Computed values

Compound; Space group; Case; Theory; Remark; Result
amorphous InGaZnO4 of low density (4.75 g/cm³); -; "O atom (of a hydroxyl; neighbours Ga at 1.85 Å (which has 4 O), In at 2.22 Å (5 O); H at 0.983 Å; 0.98 Å from the defect) at interstitial H (charge -1; as a hydroxyl; nearest metals Ga at 2.3 Å, In at 2.6 Å, Zn at 3.0 Å, Ga at 3.1 Å and In at 3.1 Å)"; LAK ΔSCF on r2SCAN geometries; "a learned potential made the glass; metals trap two of the electrons, and in HSE06 such forms are almost never as stable as charge +1; without the cell's charged background, about 0.2 eV higher per unit of positive charge"; ΔBE(O 1s) relative to the O mean in the defect-free film 1.11 eV
transition state (TS) of SiCl(CH3)3(g) + Si(OSiH3)3(g) → Si(CH3)3(g) + SiCl(OSiH3)3(g); -; "doublet path; second reactant: a molecular model of an E′ centre, which is a threefold Si with an unpaired electron; surface modeled: silica"; ωB97X-D3(BJ); -; "imaginary frequency magnitude 103 cm⁻¹; Si-Si bond length for the extra bond linking the two reactants 2.56 Å; additional inter-reactant Si–Si bond order (Mayer) 0.53; net Hirshfeld charge on the first reactant moiety 0.09 e; spin density summed over the first reactant's atoms 0.64"
pristine NiAl (110) facet; -; C atom (bonded to 3 H and N) of intact adsorbed HNEtMe, surface coverage 1.08 nm⁻²; r2SCAN+rVV10; -; "internuclear distance of the carbon-hydrogen bond 1.09 Å; internuclear distance of the carbon-nitrogen bond 1.48 Å; height along the surface normal, measured from the adsorbate-free slab's topmost heavy atom 3.0 Å"
gas-phase reaction RhHCl⁻ → RhCl + H⁻; -; -; ωB97M-V//ωB97X-D3(BJ); not checked against measurements; dissociation energy D_0 3.91 eV
C15 TaBe2; -; r²SCAN geometry; r2SCAN + Boltzmann transport with a constant mean free path; not checked against measurements; "Δρ_⊥/ρ_0 (orbital, averaged over three axes, Bλ = 100 T·nm) 0.88 %; Δρ_⊥/ρ_0 (orbital, averaged over three axes, Bλ = 1000 T·nm) 37 %; orbital LMR at B × MFP = 100 T nm (mean of three axes) 0.47 %; orbital LMR at B × MFP = 1000 T nm (mean of three axes) 12 %"
a-Al2O3 with an OH site density of 7.2 sites/nm²; -; reaction Hf(OtBu)4 → Hf(OtBu)3* + OtBu* (Hf(OtBu)4 = tetrakis(tert-butoxo)hafnium), 2.22 nm² supercell, gas pressure 10 Pa; transition-state theory on optB88-vdW//r2SCAN+rVV10; "r2SCAN+rVV10 missed its lab check on sticking probabilities; includes a surface proton's move; one patch of a glass that a learned potential made; other bonds change too; the product can fall back, so it assumes a further step that takes 1 s; the saddle may be that of another motion; the slab has a lower form; with estimated vibrations"; "lg(r_net / s⁻¹) per site, competing pathways excluded, T = 150 °C 0.1; lg(r_net / s⁻¹) per site, competing pathways excluded, T = 250 °C 0.1; lg(r_net / s⁻¹) per site, competing pathways excluded, T = 350 °C -2.7; lg(r_net / s⁻¹) per site, competing pathways excluded, T = 450 °C -5.1"
isolated neutral Mg–Ba atom pair; -; lowest-energy state found, with respect to the isolated atoms; scalar-relativistic MP2; not checked against measurements; "interaction potential at an internuclear distance of 1.2 Å 66.60 eV; interaction potential at an internuclear distance of 1.3 Å 48.76 eV; interaction potential at an internuclear distance of 1.4 Å 35.67 eV; interaction potential at an internuclear distance of 1.5 Å 26.10 eV; interaction potential at an internuclear distance of 1.6 Å 19.21 eV; interaction potential at an internuclear distance of 1.8 Å 10.83 eV"
AlCl3 adsorbed on amorphous SiO2 with 2.1 OSiMe3 and 2.1 OH per nm²; -; coverage 0.69 per nm², intact; r2SCAN+rVV10; "not checked against measurements; distant slab atoms move, so it may depend on the cell's size; one small patch, and a learned potential made the glass; counts from the monomer, though the vapour can be largely dimers; the surface is metastable, as it has a lower form"; adsorption energy, defined as E(adsorbate/surface) − E(surface) − E(free adsorbate) -1.76 eV
gaseous WSF3⁻; -; anion of: trifluorosulfidotungsten; ωB97M-V//ωB97X-D3(BJ); -; lowest-energy spin multiplicity 1
3C-SiC; F-43m; vacancy of C next to a vacancy of Si, 3C polytype, charge -1, spin 1/2, about Cs symmetry, nucleus: C with 3 Si at 1.79 to 1.80 Å, 3.3 Å from the atom with the most spin, mean of 2 alike; r2SCAN on HSE06 geometries; in a test radical the isotropic part was over 25% off the all-electron value; "carbon-13 contact hyperfine coupling 34.7 MHz; dipolar part of the ¹³C hyperfine interaction, (A∥ − A_iso)/2 8.30 MHz"
gas-phase reaction Sn(vinyl)Cl3 → SnCl3 + vinyl; -; -; PBE0-D3(BJ); -; "R(Sn-C_LG) in the reactant, LG = leaving group 2.103 Å; total Mayer-Wiberg bond order to the leaving ligand 0.84; relaxed force constant of the cleaved bond, before cleavage 238 N/m; Bader charge of the leaving ligand in the reactant -0.26 e; ΔE_elec for dissociation into unrelaxed fragments 321 kJ mol⁻¹"
gaseous AsH2(NEtMe)⁺; -; doublet, cation of: (ethylmethylamino)arsine; ωB97X-D3(BJ); the ion is at best metastable; "As–H interatomic distance (central atom to ligand) 1.514 Å; internuclear separation R(As–N) 1.877 Å; angle subtended at As by two H atoms 97 degrees; H–As–N angle 94 degrees"
tetragonal ZrO2 (P42/nmc) with cation sites 12.5% occupied by Ta and 3.12% vacant as charge compensation; -; stress-free, Zr27Ta4O64 SQS supercell, one configuration; DFT (PBEsol); not checked against measurements; "shortest pseudocubic lattice parameter 5.060 Å; pseudocubic lattice parameter b_pc, with a_pc ≤ b_pc ≤ c_pc 5.068 Å; length of the longest pseudocubic cell edge 5.181 Å"
aqueous cleavage of the Si-Ge bond of Si(OSiH3)2(GeH3)-GeH3 (a cluster model of SiGe under its native oxide) by water; -; pure water, 3 explicit water molecules added, direct reaction, no adduct formed; PBE0-D3(BJ)/SMD//B3LYP-D4; "this method missed its lab check; the change with temperature is unreliable; ωB97M-V's barriers for Ge and SiGe are far above those from measured etch rates"; "base-10 logarithm of the per-bond Eyring rate (s⁻¹) in neat water at 80 °C 0.1; base-10 logarithm of the per-bond Eyring rate (s⁻¹) in neat water at 160 °C 1.0"
RhH(PF3)2* → Rh(PF3)2* + H* on Al/Rh-terminated RhAl(110); -; -; harmonic transition-state theory on optB88-vdW//rev-vdW-DF2; the same calculation in rev-vdW-DF2 missed its lab check on barriers; "log10 of the forward rate coefficient in s⁻¹ at 200 °C 12.6; log10 of the forward rate coefficient in s⁻¹ at 300 °C 12.7; log10 of the forward rate coefficient in s⁻¹ at 400 °C 12.8; log10 of the site-normalized backward rate constant in s⁻¹ at unit coverages, 300 °C 10.4"
gaseous Mg(OSiMe3); -; name: (trimethylsiloxo)magnesium; ωB97M-V//ωB97X-D3(BJ); not checked against measurements; IP_ad (cation rearranges during geometry optimization) 6.94 eV
Cu; Fm-3m; I trapped at a vacancy, I next to 12 Cu; r2SCAN meta-GGA; -; "shortest I-Cu interatomic distance 2.67 Å; off-center displacement of I from the vacancy at the nearest ideal Cu site 0.00 Å"
LiNbO3-type lithium tantalate; -; Sn incorporated on the Ta sublattice; r2SCAN meta-GGA; -; "shortest Sn–O bond length, q = +3 1.94 Å; Sn displacement from the ideal lattice site, charge state +3 0.31 Å; shortest Sn–O bond length, q = 0 2.00 Å; Sn displacement from the ideal lattice site, charge state 0 0.12 Å; shortest Sn–O bond length, q = -1 2.01 Å; Sn displacement from the ideal lattice site, charge state -1 0.03 Å"
OH⁻ formation from gaseous RhF2(OH) by electron-induced ion-pair dissociation, leaving RhF2⁺; -; -; B2GP-PLYP-D3(BJ)//ωB97X-D3(BJ); not checked against measurements; thermodynamic threshold energy at 0 K 11.03 eV
a-HfF4; -; reaction Hf(hfac)2* + 2 F* → Hf vacancy + HfF2(hfac)2(g) at a top Hf atom (originally bonded to 6 F), 1.39 nm² supercell; ωB97M-V//r2SCAN+rVV10; "not checked against measurements; a state may be metastable; one site of one small amorphous model"; E_des(etch product) 3.54 eV
Σ9 (114)[1-10] symmetric tilt grain boundary in fluorite NiSi2; -; -; PBEsol + Landauer transport; "the same calculation in r2SCAN missed its lab check on pure metals' clean boundaries; a lower structure may exist"; "resistance-area product 3.74 fΩ m²; 1 − T̄ (T̄ = mean electron transmission probability) 68.0 %; areal Landauer conductance 0.1820 ×10¹⁵ S/m²"
bare Al(111); -; reaction MoO2Cl2 → MoOCl2* + O* (dissociative adsorption), 1.10 nm² cell; r2SCAN+rVV10; "this method missed its lab check on barriers; a barrierless path may exist; a higher saddle may lie on the way; a lower path may exist; a structure isn't fully relaxed; other bonds change too; the saddle covers only a later part of the step"; activation barrier relative to the start of the reaction pathway 0.08 eV
HZO (HfZrO4); Pc, No. 7; La incorporated on the Zr sublattice, polar orthorhombic phase, Hf and Zr in alternate (001) planes, charge +1, spin 1, about C1 symmetry, nucleus: O with 1 O at 2.08 Å, 1 Hf at 2.09 Å, 1 Zr at 2.13 Å and 1 La at 2.31 Å, 5.24 Å from the atom with the most spin; HSE06 hybrid DFT; "a lower, rearranged state exists; the defect's images may have set the spin's place"; "¹⁷O HFC principal value A_ii (lowest in magnitude) 13.9 MHz; intermediate-magnitude principal value of the ¹⁷O hyperfine tensor 14.2 MHz; ¹⁷O HFC principal value A_ii (greatest in magnitude) -117 MHz; core-polarisation term of the isotropic ¹⁷O HFCC 37.8 MHz"
Ge(001)-(2×1) with no spectator adsorbates around the reaction site; -; "reaction GeH3* → GeH2* + H* (decomposition of an adsorbed fragment; the group's H moves to a surface Ge atom that is three or more bonds from its site, and its Ge atom bonds to a surface Ge atom that is two bonds from its site) at the two atoms of one dimer (Ge-GeH3 and Sn-H), 2.56 nm² supercell"; r2SCAN+rVV10; the saddle covers only part of the step; zero-point energy difference between transition state and initial state -0.09 eV
Ta4N3; I4/mmm, No. 139; Ni interstitial migration, chemically ordered alloy; HSE06 on r2SCAN geometries; "not checked against measurements; a lower path may be missing; a hybrid on so coarse a k-mesh is unreliable in a metal"; migration barrier within the (001) plane 4.35 eV
gas-phase reaction Al(CH3)2F → Al(CH3)2 + F; -; -; a collision-limit estimate on r2SCAN-D4//PBE0-D3(BJ) with Lindemann falloff; not checked against measurements; log10 of the upper-bound first-order rate constant (s⁻¹) at 300 °C under 100 Pa of N2 -43.1
Cd interstitial in a-Al2O3; -; defect charge 0, energetically preferred site of each cell, arithmetic mean over cells; r2SCAN meta-GGA; a learned potential made the glass; "Bader charge of Cd 0.14 e; net spin moment 0 μB"
gas-phase reaction SiMe3(NHSiMe3) + H2O → SiMe2(NHSiMe3)(OH) + CH4; -; -; r2SCAN-D4//PBE0-D3(BJ); -; ΔrH(298 K) -115.8 kJ mol⁻¹
Mg3Pt2Al; Fd-3m, No. 227; r²SCAN geometry; r2SCAN + spin-orbit coupling + Boltzmann transport with a constant mean free path; the same calculation in r2SCAN missed its lab check; ordinary R_H (295 K, B → 0) -0.349 ×10⁻¹⁰ m³/C
gas-phase reaction ZrCl4(NMe3) → ZrCl4 + NMe3; -; -; PBE0-D3(BJ); -; "R(Zr-N_LG) in the reactant, LG = leaving group 2.501 Å; total Mayer-Wiberg bond order to the leaving ligand 0.28; relaxed force constant of the cleaved bond, before cleavage 67 N/m; Bader charge of the leaving ligand in the reactant 0.07 e; ΔE_elec for dissociation into unrelaxed fragments 147 kJ mol⁻¹"
reaction of [Ru(H2O)6]³⁺ with NO3⁻ in water to give [Ru(NO3)(H2O)5]²⁺ and H2O; -; ligand, in any protonation state: nitrate; r2SCAN-D4/SMD//B3LYP-D4 with no outer waters; "the same calculation in ωB97M-V/SMD missed its lab check; the method's mean absolute error on like measurements is 8.8 log units"; log K for binding at 25 °C 8.7
elementary step TiF2* + * → TiF* + F* on Al3Ti(110) with Al termination; -; -; optB88-vdW//rev-vdW-DF2; this method puts whole depositions too far uphill; energy of reaction with all species adsorbed separately 0.72 eV